DFT results

With DFT (r2SCAN), we obtain for Pd4Al3 [R-3, no. 148] a volumetric mass density of 8.40 g cm⁻³, an energy relative to competing phases of 51 meV per atom, a cohesive energy of 4.72 eV/atom and a density of states at the Fermi level of 0.35 per eV per atom. With DFT (r2SCAN), we obtain for B3 ZnO a volumetric mass density of 5.70 g cm⁻³, an energy relative to competing phases of 9 meV per atom and a cohesive energy of 3.76 eV/atom. As measured, ZnO (P63mc) has a density of 5.66 g/cm³ (300 K) and a cohesive energy of 174 kcal/mol. Calculations on AgIn3As2S2 [P-4m2] with r2SCAN+rVV10 yield a volumetric mass density of 5.29 g cm⁻³, an energy relative to competing phases of 42 meV per atom and a cohesive energy of 3.36 eV/atom. Calculations on NbV3O10 [P-4m2] with r2SCAN+rVV10 yield a volumetric mass density of 3.75 g cm⁻³, an energy relative to competing phases of 98 meV per atom and a cohesive energy of 6.10 eV/atom. With DFT (PBEsol), we obtain for Hf2CuSi4 [Cmcm] a volumetric mass density of 8.30 g cm⁻³, an energy relative to competing phases of -8 meV per atom and a density of states at the Fermi level of 0.26 per eV per atom. Calculations on NbWSeS3 [Pm, no. 6] with r2SCAN+rVV10 yield a volumetric mass density of 6.44 g cm⁻³, an energy relative to competing phases of 27 meV per atom, a cohesive energy of 5.51 eV/atom and a density of states at the Fermi level of 0.38 per eV per atom. Calculations on Mn3Co2 [R-3m, no. 166] with DFT (r2SCAN) yield a volumetric mass density of 7.60 g cm⁻³, an energy relative to competing phases of 84 meV per atom, a cohesive energy of 3.94 eV/atom and a density of states at the Fermi level of 0.70 per eV per atom. Calculations on In4SiS4 [Pa-3, no. 205] with DFT (r2SCAN) yield a volumetric mass density of 4.45 g cm⁻³, an energy relative to competing phases of 17 meV per atom and a cohesive energy of 3.51 eV/atom. Calculations on ordered Mg0.8Zn0.2Se [R3m, no. 160] with DFT (r2SCAN) yield a volumetric mass density of 3.62 g cm⁻³, an energy relative to competing phases of 14 meV per atom and a cohesive energy of 3.43 eV/atom. Calculations on Ba7Sr8LuO2(O2)15 [P1, no. 1] with r2SCAN0 yield a volumetric mass density of 5.32 g cm⁻³ and an energy relative to competing phases of 66 meV per atom. Calculations on YTi5N4 [C2/m] with DFT (r2SCAN) yield a volumetric mass density of 5.14 g cm⁻³, an energy relative to competing phases of 180 meV per atom, a cohesive energy of 6.16 eV/atom and a density of states at the Fermi level of 0.42 per eV per atom. Calculations on NaYAu2 [Fm-3m] (no spin) with DFT (r2SCAN) yield a volumetric mass density of 9.81 g cm⁻³, a cohesive energy of 3.65 eV/atom and a density of states at the Fermi level of 0.559 per eV per atom. With DFT (r2SCAN), we obtain for Zr4Ta2C5 [C2/m, no. 12] a volumetric mass density of 8.83 g cm⁻³, an energy relative to competing phases of -1 meV per atom, a cohesive energy of 7.88 eV/atom and a density of states at the Fermi level of 0.25 per eV per atom. Calculations on MgZn4Fe4Rh3O16 [C2/m, no. 12] with hybrid DFT (HSE06) yield a volumetric mass density of 5.93 g cm⁻³ and an energy relative to competing phases of 19 meV per atom. With DFT (r2SCAN), we obtain for ScZr2Sb [I-4] a volumetric mass density of 6.22 g cm⁻³, an energy relative to competing phases of 22 meV per atom, a cohesive energy of 5.10 eV/atom and a density of states at the Fermi level of 0.78 per eV per atom. With DFT (r2SCAN), we obtain for CuGe2As3 [Cc, no. 9] a volumetric mass density of 5.46 g cm⁻³, an energy relative to competing phases of -12 meV per atom and a cohesive energy of 3.44 eV/atom. Calculations on Mo26Au [Im-3m, no. 229] (spin-unpolarized) with DFT (r2SCAN) yield a volumetric mass density of 10.53 g cm⁻³, a cohesive energy of 5.49 eV/atom and a density of states at the Fermi level of 0.70 per eV per atom. With DFT (r2SCAN), we obtain for Tl2S3 [P61, no. 169] a volumetric mass density of 5.93 g cm⁻³, an energy relative to competing phases of 126 meV per atom and a cohesive energy of 2.74 eV/atom. Calculations on KGaSi2O6 [I41/a, no. 88] with r2SCAN+rVV10 yield a volumetric mass density of 2.95 g cm⁻³, an energy relative to competing phases of 7 meV per atom and a cohesive energy of 5.80 eV/atom. Calculations on AgIn3As2Se2 [P-4m2, no. 115] with r2SCAN+rVV10 yield a volumetric mass density of 5.66 g cm⁻³, an energy relative to competing phases of 11 meV per atom and a cohesive energy of 3.25 eV/atom. With DFT (r2SCAN), we obtain for Sr2Ni [Pnma, no. 62] a volumetric mass density of 3.47 g cm⁻³, an energy relative to competing phases of 27 meV per atom, a cohesive energy of 2.75 eV/atom and a density of states at the Fermi level of 0.62 per eV per atom. Calculations on Ca16Zr15MoO48 [P-1, no. 2] with r2SCAN0 yield a volumetric mass density of 4.71 g cm⁻³ and an energy relative to competing phases of 1 meV per atom. Calculations on Ruddlesden–Popper antiperovskite Li7O2Br3 with DFT (r2SCAN) yield a volumetric mass density of 3.18 g cm⁻³, an energy relative to competing phases of 23 meV per atom and a cohesive energy of 3.57 eV/atom. Calculations on La2BiTe [I41/amd, no. 141] with r2SCAN+rVV10 yield a volumetric mass density of 7.28 g cm⁻³, an energy relative to competing phases of -5 meV per atom, a cohesive energy of 4.98 eV/atom and a density of states at the Fermi level of 0.47 per eV per atom.